Relaxed structures from a DFT study of the reaction N-H* + AlHMe2 → N-AlMe2* + H2 (first ligand exchange) on β-Si3N4(0001) with 6.0 NH2 and 6.0 NH per nm²

They can include metastable forms, forms that only their symmetry keeps from distorting, and reference structures, such as a clean host or a free molecule. Many lattices were held, and may come from another functional. Learned potentials proposed many of the starting structures, and made any amorphous part.

A slab (1 Al, 2 C, 52 H, 69 N and 45 Si atoms), relaxed in r2SCAN+rVV10 with the first 60 atoms held:
169
Lattice="13.1581 0 0 -6.5791 11.3953 0 0 0 25" pbc="T T F"
H 10.907 0.976 6
H 6.859 1.361 6
H 1.971 1.461 6
H 4.328 4.775 6
H 0.28 5.159 6
H 8.55 5.26 6
H -2.251 8.573 6
H 6.859 8.958 6
H 1.971 9.058 6
H 4.546 1.866 6.36
H -0.657 2.727 6.36
H 9.269 3.005 6.359
H -2.033 5.664 6.36
H 5.922 6.525 6.36
H 2.689 6.803 6.359
H 4.546 9.463 6.36
H -0.657 10.323 6.36
H -3.89 10.602 6.359
N 8.772 0 7.197
Si 10.487 0.212 7.197
Si 7.731 1.379 7.197
Si 1.52 2.207 7.197
N -0.203 2.392 7.197
N 4.609 2.426 7.197
N 8.752 2.779 7.197
N 2.193 3.798 7.197
Si 3.908 4.011 7.197
Si 1.152 5.177 7.197
Si 8.099 6.006 7.197
N -1.97 6.225 7.197
N 6.376 6.191 7.197
N 2.173 6.577 7.197
N -4.386 7.597 7.197
Si -2.672 7.809 7.197
Si 7.731 8.975 7.197
Si 1.52 9.804 7.197
N -0.203 9.989 7.197
N 4.609 10.023 7.197
N -4.406 10.375 7.197
N 4.386 0 8.649
N 10.985 1.02 8.649
N 1.97 1.372 8.649
N 6.783 1.406 8.649
Si 5.059 1.591 8.649
Si -1.152 2.42 8.649
Si 9.251 3.586 8.649
N -2.193 3.799 8.649
N 4.406 4.818 8.649
N 0.203 5.205 8.649
N 8.549 5.171 8.649
Si -1.52 5.389 8.649
Si 5.427 6.218 8.649
Si 2.672 7.384 8.649
N 4.386 7.597 8.649
N -2.173 8.617 8.649
N 1.97 8.969 8.649
N 6.782 9.003 8.649
Si 5.059 9.188 8.649
Si -1.152 10.017 8.649
Si -3.908 11.183 8.649
Si 10.495 0.2 10.105
Si 7.74 1.391 10.103
Si 1.503 2.211 10.1
N -0.223 2.392 10.095
N 4.621 2.417 10.091
N 8.761 2.793 10.096
N 2.19 3.802 10.126
Si 3.911 3.999 10.1
Si 1.155 5.19 10.102
Si 8.088 6.007 10.102
N -1.961 6.211 10.094
N 6.362 6.188 10.094
N 2.18 6.592 10.095
N -4.385 7.597 10.126
Si -2.665 7.796 10.101
Si 7.738 8.986 10.107
Si 1.505 9.804 10.099
N -0.218 9.986 10.093
N 4.616 10.007 10.099
N -4.401 10.391 10.089
N 2.193 11.392 10.136
Si 5.08 1.59 11.55
Si 5.415 6.2 11.549
Si 2.68 7.393 11.55
Si -1.177 10.011 11.545
Si -3.913 11.21 11.542
N 4.385 0.009 11.625
N 10.985 1 11.561
N 1.954 1.386 11.55
N 6.801 1.422 11.559
Si -1.166 2.407 11.559
Si 9.245 3.606 11.56
N -2.193 3.802 11.649
N 4.404 4.799 11.555
N 0.217 5.231 11.559
N 8.525 5.176 11.559
Si -1.506 5.391 11.559
N 4.391 7.593 11.636
N -2.166 8.6 11.553
N 1.945 8.964 11.565
N 6.803 9.014 11.565
Si 5.087 9.181 11.558
N -0.155 2.426 12.935
N 4.571 2.446 12.935
N 8.759 2.726 12.942
N 6.415 6.208 12.935
N -2.022 6.262 12.937
N 4.546 10.04 12.93
N -0.174 10.057 12.928
N -4.398 10.343 12.916
Si 10.486 0.222 13.033
Si 7.725 1.372 13.028
Si 1.538 2.208 13.02
Si 3.904 4.013 13.02
Si 1.146 5.155 13.021
Si 8.112 6.014 13.024
N 2.197 6.522 12.952
Si -2.696 7.833 13.02
Si 7.741 8.986 13.043
Si 1.515 9.84 12.986
N 2.197 3.8 13.175
N 8.761 7.598 13.16
N 2.195 11.393 13.197
H 4.149 1.814 13.617
H 9.516 2.679 13.627
H -0.492 3.104 13.62
H -2.443 5.63 13.62
H 2.993 6.414 13.589
H -3.668 10.333 13.627
H -0.497 10.778 13.578
H 5.966 6.732 13.68
H 4.458 9.427 13.742
H 1.615 7.861 14.101
N 10.928 1.124 14.428
N 6.726 1.285 14.434
N 2.104 1.384 14.426
N 4.342 4.903 14.426
N 0.136 5.101 14.415
N 8.671 5.192 14.43
N -2.284 8.745 14.417
H 11.904 1.364 14.538
H -0.556 5.832 14.519
N 1.744 8.831 14.463
N 6.942 9.149 14.548
H 1.786 0.439 14.595
H 6.05 2.023 14.577
H 8.376 4.239 14.59
H 5.318 5.051 14.637
H -1.335 9.034 14.584
H 6.291 9.92 14.627
H 6.536 8.356 15.023
H 0.901 9.025 15.008
H 4.413 8.141 15.073
H 10.528 0.789 15.295
H 7.228 1.073 15.287
H 2.076 1.935 15.274
H 3.808 4.718 15.264
H 0.615 4.926 15.289
H 8.681 5.736 15.282
H -2.802 8.561 15.264
Al 3.095 8.575 15.907
H 2.228 6.16 16.275
H 2.546 11.062 16.466
C 2.315 7.054 16.905
C 3.213 10.297 16.885
H 4.224 10.722 16.896
H 1.31 7.261 17.298
H 2.93 6.771 17.768
H 2.921 10.178 17.935

A slab (1 Al, 2 C, 52 H, 69 N and 45 Si atoms), relaxed in r2SCAN+rVV10 with the first 60 atoms held:
169
Lattice="13.1581 0 0 -6.5791 11.3953 0 0 0 25" pbc="T T F"
H 10.907 0.976 6
H 6.859 1.361 6
H 1.971 1.461 6
H 4.328 4.775 6
H 0.28 5.159 6
H 8.55 5.26 6
H -2.251 8.573 6
H 6.859 8.958 6
H 1.971 9.058 6
H 4.546 1.866 6.36
H -0.657 2.727 6.36
H 9.269 3.005 6.359
H -2.033 5.664 6.36
H 5.922 6.525 6.36
H 2.689 6.803 6.359
H 4.546 9.463 6.36
H -0.657 10.323 6.36
H -3.89 10.602 6.359
N 8.772 0 7.197
Si 10.487 0.212 7.197
Si 7.731 1.379 7.197
Si 1.52 2.207 7.197
N -0.203 2.392 7.197
N 4.609 2.426 7.197
N 8.752 2.779 7.197
N 2.193 3.798 7.197
Si 3.908 4.011 7.197
Si 1.152 5.177 7.197
Si 8.099 6.006 7.197
N -1.97 6.225 7.197
N 6.376 6.191 7.197
N 2.173 6.577 7.197
N -4.386 7.597 7.197
Si -2.672 7.809 7.197
Si 7.731 8.975 7.197
Si 1.52 9.804 7.197
N -0.203 9.989 7.197
N 4.609 10.023 7.197
N -4.406 10.375 7.197
N 4.386 0 8.649
N 10.985 1.02 8.649
N 1.97 1.372 8.649
N 6.783 1.406 8.649
Si 5.059 1.591 8.649
Si -1.152 2.42 8.649
Si 9.251 3.586 8.649
N -2.193 3.799 8.649
N 4.406 4.818 8.649
N 0.203 5.205 8.649
N 8.549 5.171 8.649
Si -1.52 5.389 8.649
Si 5.427 6.218 8.649
Si 2.672 7.384 8.649
N 4.386 7.597 8.649
N -2.173 8.617 8.649
N 1.97 8.969 8.649
N 6.782 9.003 8.649
Si 5.059 9.188 8.649
Si -1.152 10.017 8.649
Si -3.908 11.183 8.649
Si 10.493 0.2 10.103
Si 7.739 1.389 10.103
Si 1.505 2.208 10.101
N -0.219 2.391 10.094
N 4.618 2.414 10.093
N 8.76 2.792 10.094
N 2.193 3.799 10.133
Si 3.914 3.998 10.101
Si 1.159 5.189 10.101
Si 8.086 6.006 10.102
N -1.962 6.211 10.094
N 6.361 6.19 10.094
N 2.181 6.591 10.093
N -4.386 7.597 10.132
Si -2.664 7.797 10.102
Si 7.739 8.987 10.101
Si 1.506 9.802 10.106
N -0.219 9.988 10.092
N 4.617 10.009 10.094
N -4.4 10.389 10.093
N 2.194 11.394 10.134
N 4.384 0.003 11.638
N 10.994 0.997 11.558
N 1.949 1.375 11.555
N 6.797 1.422 11.556
Si 5.078 1.587 11.553
Si -1.163 2.407 11.556
Si 9.245 3.6 11.557
N 10.964 3.797 11.644
N 4.415 4.799 11.556
N 0.215 5.22 11.556
N 8.53 5.174 11.557
Si -1.506 5.384 11.555
Si 5.417 6.205 11.554
Si 2.668 7.402 11.551
N 4.387 7.596 11.646
N -2.167 8.6 11.555
N 1.945 8.971 11.565
N 6.795 9.019 11.556
Si 5.075 9.183 11.553
Si -1.164 10.009 11.551
Si -3.911 11.2 11.553
N -0.155 2.429 12.934
N 4.563 2.449 12.936
N 8.756 2.722 12.938
N -2.02 6.249 12.935
N 6.423 6.224 12.937
N 2.198 6.501 12.929
N -0.162 10.038 12.929
N 4.552 10.043 12.936
N -4.398 10.321 12.935
Si 10.474 0.227 13.023
Si 7.723 1.361 13.022
Si 1.538 2.206 13.019
Si 3.9 4.02 13.016
Si 1.146 5.153 13.016
Si 8.118 6.007 13.02
Si -2.679 7.823 13.017
Si 7.729 8.961 13.014
Si 1.529 9.808 13.039
N 8.773 0 13.191
N 2.196 3.794 13.184
N -4.385 7.598 13.185
H 4.143 1.814 13.617
H 9.514 2.675 13.62
H -0.492 3.111 13.615
H -2.436 5.616 13.62
H 2.977 6.413 13.586
H 6.081 6.9 13.62
H 4.149 9.403 13.619
H -3.637 10.271 13.614
H -0.507 10.715 13.611
H 1.776 7.921 14.219
N 10.94 1.127 14.418
N 6.715 1.297 14.423
N 2.099 1.373 14.425
N 4.34 4.929 14.422
N 0.147 5.102 14.423
N 8.674 5.174 14.426
N -2.228 8.725 14.421
N 1.954 8.908 14.437
N 6.723 8.919 14.426
H 11.92 1.358 14.515
H -0.518 5.855 14.544
H -1.244 8.937 14.529
H 6.091 9.704 14.529
H 1.794 0.418 14.557
H 6.046 2.044 14.553
H 8.369 4.218 14.556
H 5.323 5.13 14.55
H 10.539 0.811 15.29
H 7.194 1.069 15.284
H 2.032 1.907 15.282
H 3.916 4.596 15.279
H 0.645 4.915 15.284
H 8.613 5.705 15.284
H -2.632 8.387 15.285
H 7.243 8.761 15.281
H 4.82 8.159 16.054
Al 2.099 9.141 16.194
H 8.859 0.33 16.377
H 4.527 8.053 16.737
H 2.066 6.651 16.769
C 2.502 10.867 17.018
C 1.736 7.561 17.285
H 3.565 10.932 17.284
H 0.659 7.446 17.463
H 1.949 11.003 17.954
H 2.216 7.58 18.269

A slab (1 Al, 2 C, 52 H, 69 N and 45 Si atoms), relaxed in r2SCAN+rVV10 with the first 60 atoms held:
169
Lattice="13.1581 0 0 -6.5791 11.3953 0 0 0 25" pbc="T T F"
H 10.907 0.976 6
H 6.859 1.361 6
H 1.971 1.461 6
H 4.328 4.775 6
H 0.28 5.159 6
H 8.55 5.26 6
H -2.251 8.573 6
H 6.859 8.958 6
H 1.971 9.058 6
H 4.546 1.866 6.36
H -0.657 2.727 6.36
H 9.269 3.005 6.359
H -2.033 5.664 6.36
H 5.922 6.525 6.36
H 2.689 6.803 6.359
H 4.546 9.463 6.36
H -0.657 10.323 6.36
H -3.89 10.602 6.359
N 8.772 0 7.197
Si 10.487 0.212 7.197
Si 7.731 1.379 7.197
Si 1.52 2.207 7.197
N -0.203 2.392 7.197
N 4.609 2.426 7.197
N 8.752 2.779 7.197
N 2.193 3.798 7.197
Si 3.908 4.011 7.197
Si 1.152 5.177 7.197
Si 8.099 6.006 7.197
N -1.97 6.225 7.197
N 6.376 6.191 7.197
N 2.173 6.577 7.197
N -4.386 7.597 7.197
Si -2.672 7.809 7.197
Si 7.731 8.975 7.197
Si 1.52 9.804 7.197
N -0.203 9.989 7.197
N 4.609 10.023 7.197
N -4.406 10.375 7.197
N 4.386 0 8.649
N 10.985 1.02 8.649
N 1.97 1.372 8.649
N 6.783 1.406 8.649
Si 5.059 1.591 8.649
Si -1.152 2.42 8.649
Si 9.251 3.586 8.649
N -2.193 3.799 8.649
N 4.406 4.818 8.649
N 0.203 5.205 8.649
N 8.549 5.171 8.649
Si -1.52 5.389 8.649
Si 5.427 6.218 8.649
Si 2.672 7.384 8.649
N 4.386 7.597 8.649
N -2.173 8.617 8.649
N 1.97 8.969 8.649
N 6.782 9.003 8.649
Si 5.059 9.188 8.649
Si -1.152 10.017 8.649
Si -3.908 11.183 8.649
N 8.77 0 10.126
Si 10.49 0.206 10.102
Si 7.737 1.393 10.105
Si 1.504 2.207 10.102
N -0.22 2.39 10.095
N 4.62 2.41 10.097
N 8.76 2.794 10.093
N 2.193 3.797 10.128
Si 3.914 3.994 10.1
Si 1.158 5.186 10.101
Si 8.089 6.007 10.101
N -1.961 6.214 10.093
N 6.363 6.189 10.092
N 2.181 6.588 10.091
N -4.385 7.598 10.127
Si -2.665 7.798 10.103
Si 7.74 8.986 10.101
Si 1.507 9.808 10.092
N -0.218 9.984 10.097
N 4.613 10.011 10.099
N -4.399 10.39 10.096
Si 5.42 6.199 11.55
Si 2.676 7.394 11.544
N 1.966 8.973 11.543
N 10.973 1.014 11.553
N 1.954 1.378 11.556
N 6.803 1.417 11.562
Si 5.086 1.586 11.562
Si -1.167 2.41 11.557
Si 9.246 3.603 11.556
N -2.192 3.803 11.646
N 4.409 4.8 11.552
N 0.215 5.225 11.554
N 8.532 5.177 11.554
Si -1.506 5.39 11.556
N 4.392 7.59 11.641
N -2.173 8.6 11.559
N 6.798 9.004 11.559
Si 5.078 9.18 11.551
Si -1.164 10 11.558
Si -3.909 11.202 11.556
N -2.188 11.394 11.653
N -0.156 2.421 12.936
N 4.567 2.455 12.938
N 8.747 2.733 12.933
N 6.424 6.21 12.933
N -2.014 6.258 12.938
N 2.19 6.519 12.937
N -0.151 9.984 12.94
N 4.572 10.059 12.925
N -4.41 10.331 12.939
Si 10.487 0.238 13.03
Si 7.721 1.374 13.046
Si 1.538 2.211 13.019
Si 3.899 4.021 13.015
Si 1.14 5.158 13.017
Si 8.12 6.001 13.023
Si -2.679 7.828 13.031
Si 7.736 8.961 13.015
Si 1.541 9.838 12.976
N 8.78 0.004 13.168
N 2.194 3.802 13.172
N 8.768 7.592 13.177
H 4.15 1.824 13.624
H 9.475 2.725 13.647
H -0.497 3.094 13.625
H -2.416 5.622 13.629
H 2.982 6.396 13.575
H 6.031 6.814 13.65
H -3.647 10.273 13.617
H -0.52 10.591 13.67
H 4.866 9.595 13.777
H 1.724 7.925 14.216
N 10.938 1.095 14.442
N 2.114 1.392 14.424
N 4.328 4.938 14.419
N 0.142 5.1 14.42
N 8.67 5.178 14.432
N -2.287 8.735 14.439
N 1.973 8.903 14.431
N 6.796 1.35 14.47
H -0.524 5.851 14.54
H 2.992 8.883 14.5
N 6.753 8.966 14.46
H 1.84 0.431 14.566
H 11.905 1.351 14.579
H 6.027 1.979 14.629
H 8.349 4.236 14.61
H 5.315 5.069 14.6
H -1.341 8.984 14.694
H 6.5 9.883 14.812
H 6.92 0.657 15.194
H 7.172 8.441 15.218
H 10.48 0.818 15.301
H 2.072 1.925 15.282
H 3.846 4.648 15.262
H 0.645 4.934 15.284
H 8.713 5.726 15.28
H -2.822 8.501 15.264
H -0.054 10.175 15.973
Al 1.326 9.368 16.264
H 0.201 7.055 16.645
H 3.765 10.23 16.666
H 9.192 0.174 16.784
H 1.935 6.938 16.957
C 2.761 10.507 17.019
C 1.056 7.586 17.082
H 2.796 10.441 18.113
H 0.867 7.648 18.16

A slab (1 Al, 2 C, 52 H, 69 N and 45 Si atoms), relaxed in r2SCAN+rVV10 with the first 60 atoms held:
169
Lattice="13.1581 0 0 -6.5791 11.3953 0 0 0 25" pbc="T T F"
H 10.907 0.976 6
H 6.859 1.361 6
H 1.971 1.461 6
H 4.328 4.775 6
H 0.28 5.159 6
H 8.55 5.26 6
H -2.251 8.573 6
H 6.859 8.958 6
H 1.971 9.058 6
H 4.546 1.866 6.36
H -0.657 2.727 6.36
H 9.269 3.005 6.359
H -2.033 5.664 6.36
H 5.922 6.525 6.36
H 2.689 6.803 6.359
H 4.546 9.463 6.36
H -0.657 10.323 6.36
H -3.89 10.602 6.359
N 8.772 0 7.197
Si 10.487 0.212 7.197
Si 7.731 1.379 7.197
Si 1.52 2.207 7.197
N -0.203 2.392 7.197
N 4.609 2.426 7.197
N 8.752 2.779 7.197
N 2.193 3.798 7.197
Si 3.908 4.011 7.197
Si 1.152 5.177 7.197
Si 8.099 6.006 7.197
N -1.97 6.225 7.197
N 6.376 6.191 7.197
N 2.173 6.577 7.197
N -4.386 7.597 7.197
Si -2.672 7.809 7.197
Si 7.731 8.975 7.197
Si 1.52 9.804 7.197
N -0.203 9.989 7.197
N 4.609 10.023 7.197
N -4.406 10.375 7.197
N 4.386 0 8.649
N 10.985 1.02 8.649
N 1.97 1.372 8.649
N 6.783 1.406 8.649
Si 5.059 1.591 8.649
Si -1.152 2.42 8.649
Si 9.251 3.586 8.649
N -2.193 3.799 8.649
N 4.406 4.818 8.649
N 0.203 5.205 8.649
N 8.549 5.171 8.649
Si -1.52 5.389 8.649
Si 5.427 6.218 8.649
Si 2.672 7.384 8.649
N 4.386 7.597 8.649
N -2.173 8.617 8.649
N 1.97 8.969 8.649
N 6.782 9.003 8.649
Si 5.059 9.188 8.649
Si -1.152 10.017 8.649
Si -3.908 11.183 8.649
Si 10.49 0.198 10.09
Si 7.735 1.384 10.1
Si 1.509 2.208 10.101
N -0.217 2.393 10.092
N 4.616 2.413 10.094
N 8.762 2.787 10.1
N 2.194 3.798 10.129
Si 3.914 3.999 10.102
Si 1.162 5.189 10.101
Si 8.086 6.009 10.102
N -1.962 6.213 10.093
N 6.359 6.19 10.096
N 2.184 6.59 10.096
N -4.387 7.599 10.128
Si -2.666 7.799 10.102
Si 7.737 8.989 10.103
Si 1.503 9.803 10.101
N -0.221 9.987 10.095
N 4.622 10.012 10.099
N -4.4 10.39 10.094
N 2.194 11.393 10.115
N 10.983 1.014 11.54
N 6.789 1.398 11.546
Si -1.16 2.415 11.548
N 4.382 -0.001 11.648
N 1.948 1.374 11.556
Si 5.074 1.585 11.555
Si 9.247 3.607 11.553
N -2.19 3.804 11.645
N 4.406 4.804 11.556
N 0.219 5.215 11.554
N 8.542 5.185 11.559
Si -1.499 5.389 11.551
Si 5.411 6.208 11.557
Si 2.665 7.404 11.559
N -2.169 8.598 11.555
N 1.952 8.974 11.552
N 6.797 9.016 11.559
Si 5.08 9.189 11.565
Si -1.165 10.005 11.558
Si -3.914 11.197 11.558
N 4.386 7.604 11.656
N -0.163 2.421 12.942
N 4.573 2.457 12.937
N 8.73 2.734 12.928
N 6.416 6.209 12.94
N -2.01 6.254 12.935
N 2.164 6.534 12.941
N -0.165 10.001 12.942
N -4.409 10.322 12.94
Si 10.437 0.214 12.966
Si 7.705 1.367 13.021
Si 1.54 2.207 13.02
Si 3.897 4.026 13.022
Si 1.148 5.166 13.018
Si 8.108 6.018 13.017
Si -2.676 7.827 13.022
Si 7.725 8.957 13.025
Si 1.529 9.8 13.019
N 4.579 10.07 12.955
N 8.755 0.005 13.112
N 2.191 3.797 13.176
N -4.378 7.595 13.174
H 4.176 1.824 13.632
H -0.464 3.148 13.596
H 2.911 6.504 13.637
H 6.084 6.897 13.62
H 4.144 9.44 13.635
H -3.652 10.284 13.625
H -0.502 10.671 13.635
H -2.339 5.61 13.65
H 8.951 3.238 13.78
H 10.595 2.035 14.348
N 10.953 1.081 14.44
H 11.97 1.205 14.383
N 2.096 1.376 14.424
N 4.318 4.932 14.427
N 0.14 5.079 14.422
N -2.245 8.719 14.431
N 6.727 8.856 14.422
N 2.128 9.029 14.432
N 6.766 1.288 14.451
N 8.591 5.167 14.461
H 1.792 0.423 14.571
H 5.287 5.175 14.577
H -0.48 5.859 14.598
H -1.272 8.935 14.596
H 6.058 9.589 14.607
H 6.086 2.005 14.654
H 1.82 8.093 14.65
H 7.917 4.51 14.839
H 8.887 5.781 15.211
H 7.278 0.974 15.272
H 2.067 1.912 15.282
H 3.867 4.642 15.285
H 0.625 4.809 15.268
H -2.727 8.469 15.283
H 7.194 8.583 15.277
H 2.15 9.632 15.251
H 8.894 0.075 16.228
Al 10.427 0.608 16.326
H 4.907 9.618 16.511
H 9.853 3.113 16.696
H 6.164 10.851 16.696
C 5.116 10.613 16.924
H -1.591 2.849 16.995
C 10.571 2.408 17.138
H 5.059 10.506 18.015
H 10.381 2.411 18.217

A slab (1 Al, 2 C, 52 H, 69 N and 45 Si atoms), relaxed in r2SCAN+rVV10 with the first 60 atoms held:
169
Lattice="13.1581 0 0 -6.5791 11.3953 0 0 0 25" pbc="T T F"
H 10.907 0.976 6
H 6.859 1.361 6
H 1.971 1.461 6
H 4.328 4.775 6
H 0.28 5.159 6
H 8.55 5.26 6
H -2.251 8.573 6
H 6.859 8.958 6
H 1.971 9.058 6
H 4.546 1.866 6.36
H -0.657 2.727 6.36
H 9.269 3.005 6.359
H -2.033 5.664 6.36
H 5.922 6.525 6.36
H 2.689 6.803 6.359
H 4.546 9.463 6.36
H -0.657 10.323 6.36
H -3.89 10.602 6.359
N 8.772 0 7.197
Si 10.487 0.212 7.197
Si 7.731 1.379 7.197
Si 1.52 2.207 7.197
N -0.203 2.392 7.197
N 4.609 2.426 7.197
N 8.752 2.779 7.197
N 2.193 3.798 7.197
Si 3.908 4.011 7.197
Si 1.152 5.177 7.197
Si 8.099 6.006 7.197
N -1.97 6.225 7.197
N 6.376 6.191 7.197
N 2.173 6.577 7.197
N -4.386 7.597 7.197
Si -2.672 7.809 7.197
Si 7.731 8.975 7.197
Si 1.52 9.804 7.197
N -0.203 9.989 7.197
N 4.609 10.023 7.197
N -4.406 10.375 7.197
N 4.386 0 8.649
N 10.985 1.02 8.649
N 1.97 1.372 8.649
N 6.783 1.406 8.649
Si 5.059 1.591 8.649
Si -1.152 2.42 8.649
Si 9.251 3.586 8.649
N -2.193 3.799 8.649
N 4.406 4.818 8.649
N 0.203 5.205 8.649
N 8.549 5.171 8.649
Si -1.52 5.389 8.649
Si 5.427 6.218 8.649
Si 2.672 7.384 8.649
N 4.386 7.597 8.649
N -2.173 8.617 8.649
N 1.97 8.969 8.649
N 6.782 9.003 8.649
Si 5.059 9.188 8.649
Si -1.152 10.017 8.649
Si -3.908 11.183 8.649
N 8.771 0.002 10.13
Si 10.492 0.203 10.101
Si 7.738 1.391 10.102
Si 1.504 2.207 10.103
N -0.219 2.395 10.095
N 4.618 2.412 10.094
N 8.757 2.794 10.095
N 2.197 3.799 10.134
Si 3.916 3.998 10.098
Si 1.158 5.188 10.104
Si 8.086 6.004 10.103
N -1.963 6.209 10.095
N 6.36 6.192 10.092
N 2.185 6.587 10.098
N 8.771 7.594 10.131
Si -2.665 7.794 10.101
Si 7.739 8.987 10.1
Si 1.507 9.805 10.103
N -0.218 9.985 10.093
N 4.619 10.014 10.091
N -4.4 10.389 10.092
Si 5.074 1.568 11.546
Si 5.414 6.224 11.545
N 10.992 1.004 11.554
N 1.948 1.376 11.557
N 6.792 1.42 11.556
Si -1.165 2.411 11.557
Si 9.24 3.599 11.561
N 10.959 3.798 11.646
N 4.428 4.798 11.562
N 0.216 5.21 11.557
N 8.51 5.169 11.564
Si -1.505 5.383 11.558
Si 2.668 7.406 11.556
N 4.386 7.608 11.636
N -2.171 8.592 11.556
N 1.956 8.977 11.556
N 6.797 9.021 11.553
Si 5.078 9.195 11.552
Si -1.163 9.993 11.554
Si -3.914 11.198 11.554
N -2.194 11.383 11.635
N -0.16 2.425 12.94
N 4.533 2.411 12.932
N 8.747 2.719 12.941
N -2.029 6.244 12.935
N 6.402 6.269 12.949
N 2.184 6.512 12.924
N -0.158 10 12.934
N 4.567 10.054 12.935
N -4.401 10.327 12.938
Si 10.478 0.23 13.018
Si 7.721 1.352 13.02
Si 1.529 2.203 13.027
Si 3.88 3.985 12.985
Si 1.139 5.165 13.028
Si 8.109 6.013 13.026
Si -2.686 7.819 13.022
Si 7.728 8.971 13.017
Si 1.535 9.802 13.025
N 2.194 3.799 13.181
N 8.765 7.6 13.176
N 2.196 11.393 13.172
H 6.144 7.064 13.547
H 4.039 1.774 13.565
H 9.51 2.665 13.619
H -0.494 3.102 13.629
H -2.435 5.613 13.627
H 4.148 9.417 13.614
H -3.643 10.28 13.622
H -0.499 10.668 13.627
H 2.721 6.7 13.767
H 5.336 5.369 14.11
N 10.909 1.136 14.421
N 6.711 1.251 14.412
N 2.114 1.382 14.422
N 0.145 5.096 14.431
N 8.643 5.171 14.43
N -2.249 8.722 14.426
N 6.715 8.884 14.411
N 2.104 9.007 14.439
H 5.933 1.883 14.514
H 8.365 4.203 14.526
N 4.614 4.703 14.456
H -0.53 5.842 14.535
H 1.811 0.433 14.585
H 11.885 1.352 14.568
H -1.267 8.915 14.571
H 6.041 9.622 14.561
H 1.788 8.092 14.728
H 5.199 3.942 14.81
H 2.237 9.6 15.246
H 10.461 0.842 15.279
H 7.157 1.033 15.293
H 2.136 1.927 15.275
H 0.682 4.984 15.284
H 8.513 5.676 15.298
H -2.691 8.407 15.28
H 7.177 8.618 15.271
H 2.731 6.476 15.729
Al 3.823 5.363 16.162
H 5.872 6.906 16.395
H 2.002 3.531 16.642
H 3.619 2.85 16.842
C 3.015 3.755 17
C 5.456 6.095 17.008
H 6.243 5.334 17.111
H 5.29 6.508 18.009
H 2.93 3.873 18.087
